Ba₂SrSiCl₂ (No. 71) was studied in rVV10 (remark: without LO-TO splitting), where its highest optical phonon frequency at Γ equals 216 1/cm.
Within PET-OMat-S (machine-learned potential), BaRu2Sb2 (I4/mmm) (remark: without LO-TO splitting) is found to have a highest optical phonon frequency at Γ of 230 1/cm.
Within DFT (PBEsol), Hf2PdCu2 (I4/mmm) (remark: without LO-TO splitting) is found to have a highest optical phonon frequency at Γ of 184 1/cm.
Ta₄CN (No. 12) was studied in DFT (PBEsol) (remark: without LO-TO splitting), where its highest optical phonon frequency at Γ equals 680 1/cm.